First-principles data

We ran r²SCAN+rVV10 shifted to the HSE06 gap on Tl3Y2ScS6 (space group C2/m) and found that its refractive index along the a axis at 589 nm is 2.80, its RI at 589 nm (along b) is 2.80 and its RI (λ = 589 nm, ⊥ ab plane) is 2.94.
We ran r²SCAN+rVV10 on In2CaP2 (space group R-3m) and found that its B/G is 1.58, its longitudinal sound velocity v_L is 5.05 km s⁻¹, its v_t is 2.96 km s⁻¹, its average sound velocity is 3.28 km s⁻¹, its Debye temperature T_D is 336 K and its theoretical minimum κ_L is 0.72 W m-1 K-1.